First-principles data

Crystal; Space group; System; Method; Result
Zn3CdSe4; P-43m, No. 215; in the unit cell of CdZn3S4; SevenNet-0 (machine-learned potential); "modulus of rigidity (Hill average) 11.00 GPa; VRH-averaged elastic modulus E 31.86 GPa; C11 110.3 GPa; C12 98.41 GPa; C44 16.56 GPa"
PbSi2C3; P6_3mc, No. 186; -; r²SCAN; "modulus of rigidity (Hill average) 123.7 GPa; VRH-averaged elastic modulus E 298.4 GPa; C11 349.8 GPa; C12 87.45 GPa; C13 53.76 GPa"